| Compound | Symmetry | Functional | Result |
|---|---|---|---|
| LiTlNd2Mo4O16 | C2/c | r²SCAN shifted to the HSE06 gap | refractive index at 589 nm (at 30° from c) 2.17; refractive index at 589 nm (along b) 2.19; refractive index at 589 nm (at 33° from a) 2.21 |
| rhombohedral Th₂OsI₂ | R-3m | r²SCAN+rVV10 | reflectance (450 nm) 38 %; reflectance (550 nm) 36 %; reflectance (633 nm) 33 %; reflectance (650 nm) 31 % |